First-principles data

the 180° domain wall on (010) in polar orthorhombic (Pca21) ZrO2, with the tetragonal pattern kept and the polar layers shifted by half a cell, strained across the polar axis by 0% along a and -1.5% along b by r2SCAN+rVV10 (remark: not checked against measurements) → domain wall energy density 316.5 mJ/m², wall-migration barrier for the entire wall advancing one step, each O staying in its own cation tetrahedron 55.3 mJ/m², E_crit for rigid DW motion (0 K, O remaining in its cation tetrahedron) 3.0 MV/cm, ΔP across the wall (O staying in its cation tetrahedron) 113.4 μC cm⁻², expansion normal to the domain wall 10 pm
the 180° domain wall on (31-40) in wurtzite InN, an IDB* with a kink every 3½ cells, whose step moves those kinks, at +2% biaxial strain across the polar axis by PBEsol (remark: not checked against measurements; one structure has almost no gap) → domain wall energy density 200.9 mJ/m², domain-wall motion barrier per unit wall area 76.5 mJ/m²
180° domain wall on (100) in polar orthorhombic (Pca21) Hf₀.₅Zr₀.₅O₂, with the tetragonal pattern reversed and the polar layers in register, cations ordered in planes that alternate along c, at +1% biaxial strain across the polar axis by r2SCAN (remark: not checked against measurements) → domain wall energy density 320.2 mJ/m², coherent wall-motion barrier per step with O passing through the cation plane 26.0 mJ/m², wall polarization change ΔP, with oxygen crossing the cation layer 140.5 μC cm⁻²
180° polarization domain wall on (112̄0) in wurtzite-structure Al₀.₉₁₇Mg₀.₀₄₂Ti₀.₀₄₂N, the armchair inversion boundary, one random arrangement of 240 sites by PBEsol on r2SCAN+rVV10 geometries (remark: not checked against measurements) → domain wall energy density 272 mJ/m², average Peierls-type barrier for one-step motion of a flat domain wall 263 mJ/m²
180° polarization domain wall on (314̄0) in wurtzite-structure ZnO, an IDB* with a kink every 3½ cells, whose step moves those kinks, at +2% biaxial strain across the polar axis by r2SCAN (remark: not checked against measurements) → domain wall energy density 159.8 mJ/m², domain-wall motion barrier per unit wall area 47.3 mJ/m², polarisation difference between the two domains separated by the wall 152.3 μC cm⁻²
180° domain wall on (010) in polar orthorhombic (Pca21) HfO₂, with the tetragonal pattern reversed and the polar layers in register, which is locally Pbca by LDA on r2SCAN+rVV10 geometries (remark: not checked against measurements) → domain wall energy density -39.9 mJ/m², coherent wall-motion barrier per step with O passing through the cation plane 243.9 mJ/m²
180° polarization domain wall on (314̄0) in wurtzite-structure AlN, an IDB* with a kink every 3½ cells, whose step moves those kinks by LDA on r2SCAN+rVV10 geometries (remark: not checked against measurements) → domain wall energy density 295.9 mJ/m², domain-wall motion barrier per unit wall area 141.8 mJ/m²
180° polarization domain wall on (112̄0) in wurtzite-structure Al₀.₅₈₃In₀.₄₁₇N, the armchair inversion boundary, one random arrangement of 240 sites by r2SCAN on r2SCAN+rVV10 geometries (remark: not checked against measurements) → domain wall energy density 264 mJ/m², average Peierls-type barrier for one-step motion of a flat domain wall 313 mJ/m²
180° polarization domain wall with (110) as its wall plane in ferroelectric tetragonal PbTiO₃, at -2% biaxial strain across the polar axis by LDA on r2SCAN+rVV10 geometries (remark: not checked against measurements) → domain wall energy density 254.1 mJ/m²
the 180° domain wall on (11-20) in wurtzite Zn0.917Ca0.083O, the armchair inversion boundary, one random arrangement of 240 sites by r2SCAN on r2SCAN+rVV10 geometries (remark: not checked against measurements) → domain wall energy density 170 mJ/m², average Peierls-type barrier for one-step motion of a flat domain wall 113 mJ/m²
180° polarization domain wall on (314̄0) in wurtzite-structure GaN, an IDB* with a kink every 3½ cells, whose step moves those kinks by r2SCAN (remark: not checked against measurements) → domain wall energy density 358.4 mJ/m², domain-wall motion barrier per unit wall area 152.7 mJ/m², polarisation difference between the two domains separated by the wall 267.2 μC cm⁻²
180° polarization domain wall on (314̄0) in wurtzite-structure LiI, an IDB* with a kink every 3½ cells, whose step moves those kinks, at +3% biaxial strain across the polar axis by LDA on r2SCAN+rVV10 geometries (remark: not checked against measurements) → domain wall energy density 22.5 mJ/m², domain-wall motion barrier per unit wall area 10.9 mJ/m²
the 180° domain wall on (10-10) in wurtzite Al0.667Zn0.167Hf0.167N, the zigzag inversion boundary IDB*, one random arrangement of 216 sites by HSE06 on r2SCAN+rVV10 geometries (remark: not checked against measurements) → domain wall energy density 181 mJ/m², average Peierls-type barrier for one-step motion of a flat domain wall 326 mJ/m²
180° polarization domain wall on (314̄0) in wurtzite-structure BeO, an IDB* with a kink every 3½ cells, whose step moves those kinks, at +4% biaxial strain across the polar axis by PBEsol (remark: not checked against measurements) → domain wall energy density 203.3 mJ/m², domain-wall motion barrier per unit wall area 109.3 mJ/m², polarisation difference between the two domains separated by the wall 225.5 μC cm⁻²
180° polarization domain wall on (112̄0) in wurtzite-structure MgS, the armchair inversion boundary, at -3% biaxial strain across the polar axis by r2SCAN+rVV10 (remark: not checked against measurements) → domain wall energy density 137.1 mJ/m², domain-wall motion barrier per unit wall area 145.5 mJ/m², critical field for barrierless motion of the entire domain wall at 0 K 25 MV/cm, polarisation difference between the two domains separated by the wall 123.0 μC cm⁻²
180° polarization domain wall on (213̄0) in wurtzite-structure Al₀.₉₅₄Sc₀.₀₄₆N, an IDB* with a kink every 2½ cells, whose step moves those kinks, one random arrangement of 216 sites by r2SCAN on r2SCAN+rVV10 geometries (remark: not checked against measurements) → domain wall energy density 252 mJ/m²
the 180° domain wall on (10-10) in wurtzite Ga0.815Sc0.185N, the zigzag inversion boundary IDB*, one random arrangement of 216 sites by HSE06 on r2SCAN+rVV10 geometries (remark: not checked against measurements) → domain wall energy density 231 mJ/m², average Peierls-type barrier for one-step motion of a flat domain wall 431 mJ/m²